V2AsO6 (C2, #5) | r2SCAN+U | density 5.15 g/cm³ | energy above competing phases 16 meV/atom
SrHfSnS5 (C2/m, #12) | r²SCAN | volume 23.3 Å³ per atom
LaAlZrO5 (C2, #5) | r²SCAN | calculated band gap 2.24 eV
Mn2IrGe (P4/mmm, #123) | r²SCAN | volume 14.1 Å³ per atom
In2BiSe (P4mm, #99), spin polarization neglected | r2SCAN+rVV10 | formation energy -0.28 eV per atom
ZrB8 (I4/mmm, #139) | r²SCAN | volume 9.8 Å³ per atom
Na15Sn4IO18F2 (P2, #3) | HSE | calculated least direct gap 1.95 eV | calculated band gap with spin-orbit coupling 1.95 eV
ZrCoNi2P (I-4m2, #119) | r2SCAN+rVV10 | density 7.98 g/cm³ | energy above competing phases 133 meV/atom | cohesive energy 5.51 eV/atom | states at Fermi level 0.54 per eV per atom
VPd6Sb (Fm-3m, #225), double counting: fixed, bands: r2scan, kelvin: 600 | r2SCAN+DMFT at 600 K with a fixed double counting, paramagnetic | paramagnet's gap by DMFT 0.0 eV | largest instantaneous local moment along one axis by DMFT 2.70 μB
Au5SbS4 (P-1) | r2SCAN+rVV10 | density 9.10 g/cm³ | energy above competing phases 6 meV/atom | cohesive energy 3.54 eV/atom
Mg4VO5 (I4/mmm, #139) | r²SCAN | bulk modulus 173 GPa
MgFeAg2 (Cmcm) | r²SCAN | volume 16.4 Å³ per atom